Calculated properties

compound	symmetry	case	functional	remark	result
γ-Nb4N3	I4/mmm, #139	applied [110]–[001] shear of +1.2%	r2SCAN	-	density of states N(E) averaged over approximately EF ± 0.2 eV 0.373 states/eV per atom
Cd3Zn3Ga2	Amm2	-	LDA	doubtful	density of states N(E) averaged over approximately EF ± 0.2 eV 0.284 states/eV per atom
monoclinic PdPtIr2Si4	Pm, #6	+1.6% equibiaxial strain in (001)	PBEsol	-	density of states N(E) averaged over approximately EF ± 0.2 eV 0.167 states/eV per atom; elastic strain energy 7.663 meV per atom; avg. in-plane stress (+ = tension) 5.295 GPa
NdV4Mn3O12	C2/m	-	PBE+U	-	average volume per atom 10.9 Å³ per atom
monoclinic Ti2ZrPb3O9	Pm, #6	-	PBE	-	calculated smallest direct gap 2.157 eV
trigonal AlCu2ScO4	P-3m1, #164	-	LDA	doubtful	me* 0.62 m_0
GeSb2S4	-	nanosheet, ε_biax = +0.5% in plane	RPBE	doubtful	electron affinity 4.82 eV
tetragonal Cd5S2Se2Te	I-4m2, #119	-4.5% uniaxial deformation along [001], cell otherwise fixed	Stillinger-Weber (force field)	-	elastic strain energy 16.15 meV per atom; axial stress under uniaxial loading (tensile positive) -4.257 GPa
germanium monosulfide	-	nanosheet, constrained to the GeSe lattice	HSE06	-	calculated smallest direct gap 2.129 eV
Si8CGe7	Amm2	+2% uniaxial strain along [100]	LDA	-	calculated band gap 0.00 eV
pyrochlore lutetium titanate	Fd-3m, #227	at a pressure of 4 GPa	PBE	-	calculated smallest direct gap 2.688 eV
monoclinic MnCaO2	C2/m, #12	-0.8% equibiaxial strain in (001)	PBE	-	maximum atom-resolved spin moment 4.415 Bohr magnetons; elastic strain energy 1.411 meV per atom; avg. in-plane stress (+ = tension) -2.042 GPa